Computed values

r2SCAN on HSE06 geometries run on hexagonal lanthanum sesquioxide, hydrogen interstitial next to an oxygen vacancy, charge -2, spin 3/2, on the O site with 4 La at a mean 2.39 Å, about C3v symmetry, nucleus: La with 6 O at 2.41 to 2.78 Å, with the most spin (remark: hardly checked against measurements for such a metal; the ground state is unsure; the orbital term is left out, and may be large; the isotropic part lacks core polarization) finished: A_iso(¹³⁹La) = 178 MHz, ¹³⁹La dipolar hyperfine term A_dip (A∥ = A_iso + 2A_dip) = 4.23 MHz